compound & space group & system & theory & remark & result \\
\hline
ScGeIO6 & #149 & - & WC & doubtful: the cell's symmetry or starting geometry may have kept it from a lower structure & calculated minimum direct band gap 1.426 eV \\
magnesium fluorozirconate (MgZrF6) & #123 & (001)-plane biaxial strain: +0.8% & PBE0 & - & calculated minimum direct band gap 3.067 eV; strain-induced change in total energy 1.657 meV atom⁻¹; average in-plane normal stress (+ tensile, − compressive) 1.922 GPa \\
KLaSn2O6 & P4/mmm & +2.4% uniaxial strain along [100] & DFT-r2SCAN & - & calculated minimum direct band gap 2.690 eV \\
SrBi2O4 & #12 & (100)-plane biaxial strain: -3%, cell clamped out of plane & HSE06+D3 & - & calculated minimum direct band gap 3.975 eV; strain-induced change in total energy 11.66 meV atom⁻¹; average in-plane normal stress (+ tensile, − compressive) -3.077 GPa \\
C6H4N2O & P21/c & at 1 GPa & B1WC & - & calculated minimum direct band gap 3.571 eV \\
B5N4P & #44 & - & DFT-HSE06 & - & calculated minimum direct band gap 1.419 eV \\
lithium orthoantimonate (Li3SbO4) & #12 & - & QSGW & - & calculated minimum direct band gap 6.234 eV \\
KGaGeO4 & #82 & - & DD-RSH-CAM & - & calculated minimum direct band gap 7.841 eV \\
C5H8Te3 & #15 & - & DD-r2SCANH & - & calculated minimum direct band gap 2.209 eV \\
SnGeSSe3 & #11 & (100)-plane biaxial strain: +1.5% & HSE06+D3 & - & calculated minimum direct band gap 1.208 eV; strain-induced change in total energy 5.039 meV atom⁻¹; average in-plane normal stress (+ tensile, − compressive) 2.160 GPa \\
C7H5BrS2 & #4 & - & HSE06+D3(BJ) & - & calculated minimum direct band gap 2.133 eV; harmonic average of the effective mass of holes over crystal directions 2.294 m₀ \\
Ba3ZrTi2O9 & #38 & - & DFT-HSE06 & - & calculated minimum direct band gap 3.638 eV \\